Simulation summary

[DFT (r2SCAN)] La6Ga2N (space group C2/m, #12): colour CIELAB (L*) = 80, colour CIELAB (a*) = -2, colour CIELAB (b*) = 0.00, colour CIELAB (C*) = 2